crystal; symmetry; system; method; remark; result
Mn4Co5Ni; P4/mmm; neutral Ni vacancy defect, 40-atom cell, μ_i = μ_i(pure element); BEEF-vdW; doubtful: it includes the strain energy of another functional's geometry; defect formation energy 1.41 eV
LaYTe2O2; Aea2; -; SevenNet-0 (machine-learned potential); -; "Hill shear modulus 27.48 GPa; Young's modulus (Voigt–Reuss–Hill average) 74.40 GPa; maximum zone-centre vibrational frequency of the computational cell 459.4 1/cm; energy of mixing ΔE_mix (reference states: LaTeO and YTeO, both in space group Cmce) 15.41 meV per atom; ν (Hill average) 0.354; speed of sound (longitudinal, polycrystalline) 4.382 km/s"